Calculated properties

Task: estimate the PBEsol result for the band of the Si-O stretch of OH bonded to Si (mixed with the bend of OH bonded to Si; motion of the slab's own bonds; 5 modes per cell) at the reacting site before the step O-H* + Hf(MeCp)2Me(OMe) → O-Hf(MeCp)Me(OMe)* + MeCpH on α-cristobalite SiO2(101) surface with 4.9 single silanol groups per nm² (1.6 nm² cell) (remark: not checked against measurements).
Answer: infrared intensity (per cell, field normal to the surface) 300 km/mol

Q: What does PBEsol give for the band of the C-H stretch of CH2 bonded to C and N (the 3rd highest in wavenumber of 4 such; one mode per cell) at the reacting site after the step Si-H* + Hf(NEt2)4 → Si-Hf(NEt2)3* + HNEt2 on H-terminated Si(100)-(2×1) (one H per dimer atom) (1.2 nm² cell) (remark: not checked against measurements; the product may have lower forms)?
A: The infrared intensity (per cell, field normal to the surface) is 1.2 km/mol.